Computed values

Calculations on the (110) surface of zinc-blende HgSe in F-43m (4.3 Å film) with GGA-PBEsol yield a VBM depth below vacuum of 5.3 eV. In the lab, HgSe (F-43m) shows an ionisation energy of 5.8 eV (photoelectric threshold).

Calculations on La substituting for Ba in BaNi2P4 in I4/mmm (1 in 4) with GGA-PBEsol yield a N(E) within ~0.4 eV of E_F of 0.347 states/eV per atom.

With rev-vdW-DF2, we obtain for Bi substituting for Se (site 1 of 4) in Pt3TeSSe4 in Cm (1 in 12) a N(E) within ~0.4 eV of E_F of 0.294 states/eV per atom.

With r²SCAN+rVV10, we obtain for the (10-10) facet of Ge3C in P63mc, No. 186 (9.3 Å thick film) (remark: doubtful: it includes the strain energy of another functional's geometry) a γ_surf of 0.8 J m-2.

With PET-MAD-S 1.6 (machine-learned potential), we obtain for the (110) surface of anatase TiO2 in I41/amd (6.7 Å film) a γ_surf of 1.5 J m-2. When TiO2 (anatase, I41/amd) is measured, the mean surface energy is 0.7 J/m².

Calculations on Fe4Pt2NiPdB4 in Amm2, No. 38 with PET-OMat-S (machine-learned potential) yield a G_Hill of 57.07 GPa, a polycrystalline Young's modulus (Hill) of 156.3 GPa and a highest Gamma-point phonon wavenumber of the calculated cell of 569.2 cm⁻¹.

Calculations on the point defect As_Te (site 1 of 2) in ordered ZnSe0.4Te0.6 in F222, No. 22 (1 out of 9) with GGA-PBEsol (remark: doubtful: it includes the strain energy of another functional's geometry) yield a substitutional energy of 1.2 eV.

Calculations on the (11-20) surface of CdHgS2 in P3m1 (4.2 Å film) with HSE06@PBE yield a calculated VBM–CBM gap of 2.8 eV.

With GGA-PBEsol, we obtain for the point defect Ru_Co in MoCoSi in F-43m, No. 216 (25% Ru doping) (remark: doubtful) a N(E) within ~0.4 eV of E_F of 0.807 states/eV per atom.

With AM05, we obtain for the (001) facet of AgAsO2 in C2, No. 5 (6.3 Å thick film) a calculated direct gap E_g,dir of 2.460 eV.

With PBE+D3(BJ), we obtain for the (110) facet of SrCa2F6 in Immm, No. 71 (6.5 Å thick film) (remark: doubtful: it includes the strain energy of another functional's geometry) a γ_surf of 0.5 J m-2.

With SevenNet-0 (machine-learned potential), we obtain for the (010) surface of FeB-type YNi in Pnma (8.1 Å film) a γ_surf of 1.1 J m-2.